Compound; Space group; Case; Functional; Remark; Isotropic ²⁵Mg hyperfine coupling a [MHz]; Axial ²⁵Mg hyperfine coupling b (A∥ = a + 2b) [MHz]
wurtzite AlN; P63mc; Mg on Al's site next to Mg on Al's site, charge -1, spin 1/2, about Cs symmetry, nucleus: Mg with 4 N at 2.00 to 2.07 Å, part of the defect, 2.07 Å from the atom with the most spin; DD-PBE0 on HSE06 geometries; the isotropic part lacks core polarization; 4.59; -1.20
MgO; -; Ge_Mg, charge +1, spin 1/2, about Oh symmetry, nucleus: Mg with 6 O at 2.07 to 2.15 Å, 4.24 Å from the atom with the most spin, mean of 6 alike; DD-PBE0 on HSE06 geometries; "this charge is never the stable one; the isotropic part lacks core polarization"; -4.03; -0.34